With DFT (PBE), we obtain for TaNb3As2Bi2 (Pmm2) a volume per atom of 21 Å³ per atom.
Calculations on SnTiCu (P6_3mc) with DFT (PBE) yield a volume per atom of 17 Å³ per atom.
Calculations on BaSnO3 (R-3) with DFT (PBEsol) yield a ρ_calc of 6.236 g cm⁻³, an avg. NN distance r_NN of 2.185 Å, a lattice parameter a of 5.708 Å, a lattice parameter c of 17.21 Å and a mean distance d_avg of the 6 nearest atoms from the Ba site of 2.710 Å. In experiments on BaSnO3 (cubic, Pm-3m), the density is 7.24 g/cm³ (298 K).
Calculations on TiZrSr2O6 (P4/mmm) with MACE-MPA-0 (machine-learned potential) yield a B_0 of 161 GPa.